Simulation summary

| Formula | Space group | System | Theory | Remark | Result |
|---|---|---|---|---|---|
| ScZrN | P3m1 | - | DFT (PBEsol) | - | mean density of states in a window of roughly ±0.2 eV centred on E_F 0.657 states/eV per atom; average v_F 2.505 10⁵ m/s; G_Hill 40.13 GPa; Young's modulus (Voigt–Reuss–Hill average) 108.6 GPa; elastic tensor component C11 274.6 GPa; elastic tensor component C12 44.21 GPa |
| TiCu4Al | Cmmm | - | EAM (force field) | - | wavenumber of the lowest-lying optical phonon at the Brillouin zone centre (negative if imaginary) -54.30 cm-1 |
| Zr4CN3 | Cmmm, orthorhombic | - | vdW-DF3-opt1 | doubtful: it includes the strain energy of another functional's geometry | ΔH_f -1.81 eV per atom |
| In2GaBSb2P2 | Pmm2, orthorhombic | - | DFT (r2SCAN) | - | average distance from P to the nearest atom 2.313 Å |
| NbSi2C3 | I-4m2, tetragonal | - | DFT (PBEsol) | - | elastic tensor component C33 315.2 GPa; elastic tensor component C44 78.48 GPa; polycrystalline Poisson's ratio ν (Hill average) 0.333; polycrystalline P-wave velocity 8.373 km s⁻¹; transverse wave speed c_T in a polycrystalline solid 4.194 km s⁻¹; θ_D^el 619.1 K |
| YNi4Ge | Cmmm, orthorhombic | - | DFT (PBEsol) | without LO-TO splitting | highest phonon wavenumber at q = 0 (without LO–TO splitting) 322 cm-1 |
| VRh | Cmmm, orthorhombic | - | hybrid DFT (HSE06) | without LO-TO splitting | highest phonon wavenumber at q = 0 (without LO–TO splitting) 367 cm-1 |
| Mg2Zn5Te7 | R3m, rhombohedral | - | DFT (PBEsol) | - | θ_D^el 204.6 K |
| Ge-III | - | +3% biaxial strain in the (001) plane, other dimensions held | DFT (PBEsol) | doubtful: the gap is so narrow that the bands may be crossed or inverted | calculated minimum direct band gap 0.077 eV |
| CoSi | Pnma, orthorhombic | -0.5% uniaxial strain along [010] | hybrid DFT (HSE06) | - | atomic volume 11.1 Å3/atom |
| Mg2SnGeO6 | R3 | - | rigid-ion Morse (force field) | - | θ_D^el 586.5 K |
| Mg2La2Pd | I4/mmm, tetragonal | on the lattice of Mg2Sc2Pd | hybrid DFT (HSE06) | without LO-TO splitting | highest phonon wavenumber at q = 0 (without LO–TO splitting) 300 cm-1 |
| Hf2ZnN | R-3m | -1.2% biaxial strain in the (0001) plane | optB86b-vdW | - | atomic volume 15.1 Å3/atom |
| Al5P3Sb2 | I-4m2 | - | hybrid DFT (HSE06) | - | calculated minimum direct band gap 1.534 eV |
| HfSiO4 | F-43m, cubic | - | DFT (r2SCAN) | - | wavenumber of the lowest-lying optical phonon at the Brillouin zone centre (negative if imaginary) 47.62 cm-1 |
| Al2CTe | P-4m2 | - | DFT (PBEsol) | - | mean density of states in a window of roughly ±0.4 eV centred on E_F 0.191 states/eV per atom; highest Γ-point phonon frequency of the simulation cell 648.6 cm-1 |